[HSE06 hybrid DFT] BaSi2O4(OH)2·2H2O (P21/c), (010) surface, ending in H (out of OH) over O, H, O (out of OH) and H, from the bulk band edges: electron affinity = 0.74 eV
[r2SCAN meta-GGA] monoclinic AlIn3N4(010) slab (Cm), AlIn3N4 termination above AlIn3N4, from the bulk band edges: electron affinity = 4.66 eV
[r²SCAN+U] triclinic V6Fe4Ca3O24(010) slab (P-1), O termination above FeO2, from the bulk band edges: electron affinity = 4.55 eV
[HSE06 hybrid DFT] rutile manganese difluoride(110) slab, F termination above Mn2F2, from the bulk band edges: electron affinity = 2.88 eV
[r2SCAN meta-GGA] monoclinic IrCa3O6(010) slab (P21/c), O termination above O, from the bulk band edges: electron affinity = 5.06 eV
[r2SCAN meta-GGA] Ag3P11 (Cm), (11-1) surface, ending in half a plane of Ag over AgP, from the bulk band edges: electron affinity = 3.92 eV
[r2SCAN meta-GGA] tetragonal PZO(001) slab (I4/mcm), PbO termination above ZrO2, from the bulk band edges: electron affinity = 3.06 eV
[HSE06 hybrid DFT] HT-clinoenstatite magnesium metasilicate(010) slab, a half-occupied layer of O termination above Mg, from the bulk band edges: electron affinity = 2.20 eV
[r2SCAN meta-GGA] rhombohedral AlSc3O6(11-20) slab (R-3), a half-occupied layer of Sc termination above O, from the bulk band edges: electron affinity = -0.48 eV
[HSE06 hybrid DFT] defect chalcopyrite CdGa2Te4 (I-4), (110) surface, ending in half a plane of CdGa over Te, from the bulk band edges: electron affinity = 3.63 eV
[r2SCAN meta-GGA] hexagonal Ta7Cu3O19(10-10) slab (P63/m), a half-occupied layer of O termination above 3 O, from the bulk band edges: electron affinity = 4.24 eV
[r²SCAN+rVV10] triclinic Sn2CaF6(011) slab (P-1), SnF termination above F, F and CaF, from the bulk band edges: electron affinity = 2.87 eV
[HSE06 hybrid DFT] C9H10AgNO2 (P21), (012) surface, ending in H (out of CNH3) over CH2 (out of Ag2C3H2), half a plane of C, 2 C, CH3 (out of CH4), CH, 2 H (out of CH2), O, 2 H, CNH2 (out of CNH3) and CH, from the bulk band edges: electron affinity = 1.30 eV
[r²SCAN+rVV10] monoclinic Cd2Mg2TeSe3(001) slab (C2), a half-occupied layer of Se termination above Mg, from the bulk band edges: electron affinity = 4.45 eV
[r²SCAN+U] Ca2CoIrO6 (P21/c), (001) surface, ending in half a plane of Ca2O2 over 2 O, CoIr, 2 O, Ca2O2 and 2 O, from the bulk band edges: electron affinity = 3.20 eV
[r2SCAN meta-GGA] triclinic Pd3As2O8(001) slab (P-1), O termination above PdO, from the bulk band edges: electron affinity = 4.84 eV
[HSE06 hybrid DFT] monoclinic BiAg5O4(10-1) slab (P21/c), a half-occupied layer of Ag termination above O, O, Ag2Bi, Ag2O4, Ag2Bi, O, O and 4 Ag, from the bulk band edges: electron affinity = 2.85 eV
[HSE06 hybrid DFT] monoclinic Bi3PS3(001) slab (P21/m), S termination above Bi2P, from the bulk band edges: electron affinity = 3.86 eV
[r2SCAN meta-GGA] monoclinic CrInO4F(001) slab (C2/m), F termination above InO2, from the bulk band edges: electron affinity = 6.86 eV
[r2SCAN meta-GGA] SrGa2O4 (P21/c), (010) surface, ending in O over 2 O, from the bulk band edges: electron affinity = 3.63 eV
[HSE06 hybrid DFT] monoclinic CdCu2GeTe2Se2(11-1) slab (C2), Ge termination above CdTeSe, from the bulk band edges: electron affinity = 4.57 eV
[r²SCAN+rVV10] monoclinic ScYSrTe4(001) slab (P2/m), a half-occupied layer of Sr termination above 2 Te, from the bulk band edges: electron affinity = 1.97 eV
[r2SCAN meta-GGA] Mg4ZnO5 (C2/m), (101) surface, ending in Mg4ZnO5 over Mg4ZnO5, from the bulk band edges: electron affinity = 0.88 eV
[HSE06 hybrid DFT] monoclinic NbCuO3(001) slab (C2/m), a half-occupied layer of Cu termination above O, from the bulk band edges: electron affinity = 4.23 eV